With r2SCAN meta-GGA, we obtain for Tm-doped polar orthorhombic HfO2 (Pca2₁) with Tm on 6.25% of cation sites and charge-compensating vacancies on 1.56% of O sites (stress-free, one quasi-random Hf30Tm2O63 cell) (remark: not checked against measurements) a cell length a of 5.257 angstrom, a b lattice parameter of 5.044 angstrom and a unit-cell dimension along the c axis of 5.085 angstrom. Calculations on GaN with dual cation substitution by Mg (8.33%) and Zr (8.33%) in the layered-hexagonal (h-BN-type) phase, layers held planar (clamped to the wurtzite phase's (0001) plane at -2% biaxial strain, one quasi-random Ga40Mg4Zr4N48 cell) with r2SCAN meta-GGA (remark: not checked against measurements) yield a cell length a of 3.174 angstrom and a unit-cell dimension along the c axis of 5.289 angstrom. Calculations on rock salt GaN with Mg on 8.33% of the cation sites and Ta on 4.17% of the cation sites (stress-free, one quasi-random Ga42Mg4Ta2N48 cell) with r2SCAN+rVV10 (remark: not checked against measurements) yield a cell length a of 4.234 angstrom. Calculations on polar orthorhombic (Pca21) ZrO2 with La on 3.12% of the cation sites and V on 3.12% of the cation sites (stress-free, one quasi-random Zr30LaVO64 cell) with GGA-PBEsol (remark: not checked against measurements) yield a cell length a of 5.288 angstrom, a b lattice parameter of 5.065 angstrom and a unit-cell dimension along the c axis of 5.088 angstrom.